Simulation summary

## the reaction Ru(EtCp)(dmpd)* → Ru(CH3C(CH)CHC(CH2)CH3)(EtCp)* + H* on Ru(0001) precovered with 1.3 (EtCp) per nm², 1.59 nm² cell, dmpd: 2,4-dimethylpentadienyl
rev-vdW-DF2 results
remark: this method missed its lab check on clean surfaces' barriers; the barrier may be too high, as the path starts above the reactants' lowest state; any barrier to entering the layer is left out
apparent activation barrier, referenced to the gas-phase reactant: -0.49 eV

## CH$_3$CHCH$_2$* → CH$_2$CHCH$_2$* + H* on Rh(111) already carrying 4.0 × 10¹⁴ CH$_3$C/cm², 1.01 nm² of surface per periodic cell
rev-vdW-DF2 results
remark: this method missed its lab check on clean surfaces' barriers; any barrier to entering the layer is left out
apparent activation barrier, referenced to the gas-phase reactant: -0.68 eV

## HCOOH(ads) → CHOH(ads) + O(ads) on Mo(110) at a PhEt precoverage of 1.7 nm⁻², 1.75 nm² cell, PhEt: ethylbenzene
optB88-vdW//rev-vdW-DF2 results
remark: the same calculation in rev-vdW-DF2 missed its lab check on clean surfaces' barriers; the search may have missed a lower arrangement of the layer; any barrier to entering the layer is left out
apparent activation barrier, referenced to the gas-phase reactant: -1.24 eV

## the reaction AlH3(N(CH3)3)* → AlH2(N(CH3)3)* + H* on Al-terminated RuAl(100) precovered with 14.9 Al per nm², 1.07 nm² cell
optB88-vdW//rev-vdW-DF2 results
remark: the same calculation in rev-vdW-DF2 missed its lab check on clean surfaces' barriers; the layer is metastable
apparent activation barrier, referenced to the gas-phase reactant: -0.91 eV
transition-state destabilisation relative to the clean surface, both energies referenced to the gas (positive = less stable): 0.30 eV

## elementary step SiH$_4$* → SiH$_3$* + H* on the Si termination of tetragonal MoSi$_2$(112) at 14.5 nm⁻² F precoverage, 1.24 nm² of surface per periodic cell
r2SCAN+rVV10//rev-vdW-DF2 results
remark: the same calculation in rev-vdW-DF2 missed its lab check on clean surfaces' barriers; the layer has a lower arrangement that the search missed; the barrier may be too high, as the path starts above the reactants' lowest state; the saddle has no imaginary mode on a rigid slab; the surface itself rearranges; the layer rearranges into a higher form than its reference, and a lower one may exist; may include a further rebuilding of the surface
apparent activation barrier, referenced to the gas-phase reactant: 0.66 eV
transition-state destabilisation relative to the clean surface, both energies referenced to the gas (positive = less stable): 0.50 eV